| compound | functional | remark | thermochemical threshold at 0 K [eV] |
|---|---|---|---|
| gas-phase dissociative ionization e⁻ + MnMe(CO)4 → Mn(CO)4⁺ + CH3 + 2 e⁻ | ωB97M-V//ωB97X-D3(BJ) | not checked against measurements; far from the other functionals; a ground state's spin is unsure | 8.80 |